Computed values

| formula | symmetry | system | method | result | measured |
|---|---|---|---|---|---|
| rhombohedral Mn1 Se1 | R-3m | using the MnS cell parameters | PBE | highest Γ-point phonon frequency of the simulation cell 217.3 cm⁻¹; maximum local spin moment 3.893 μ_B | - |
| Si2N2O | Cmc21 | - | PBE | highest Γ-point phonon frequency of the simulation cell 1041 cm⁻¹ | - |
| tetragonal O4 Ti1 V1 | I-4m2 | Pmn2₁ symmetry before optimization | PET-OMat-S (machine-learned potential) | highest Γ-point phonon frequency of the simulation cell 597.4 cm⁻¹; E − E(P-421m) 7.25 meV/atom | - |
| tetragonal As2 Ca1 Cd1 Co1 | I-4m2 | - | MACE-MPA-0 (machine-learned potential) | highest Γ-point phonon frequency of the simulation cell 187.5 cm⁻¹ | - |
| Cd1 O1 | - | two-dimensional crystal, under an in-plane biaxial strain of -1.2% | LDA | highest Γ-point phonon frequency of the simulation cell 525.5 cm⁻¹ | - |
| monoclinic Br1 Cl3 Mg2 | C2/m | - | PBE+D3(BJ) | highest Γ-point phonon frequency of the simulation cell 345.5 cm⁻¹; energy relative to the Cm ordering 0.005 meV/atom | - |
| rhombohedral FeF3 | R-3c | -1.5% biaxial strain in the (0001) plane | PBE | highest Γ-point phonon frequency of the simulation cell 561.5 cm⁻¹; maximum local spin moment 3.816 μ_B; total energy per atom referenced to zero strain 0.531 meV/atom; direction-averaged in-plane stress σ_ip (positive for tension) -0.393 GPa | unstrained FeF3 (rhombohedral, R-3c): ordered moment = 4.45 μB (for Fe, neutron diffraction) |
| theta-Al2O3 | - | - | r2SCAN | highest Γ-point phonon frequency of the simulation cell 843.4 cm⁻¹ | - |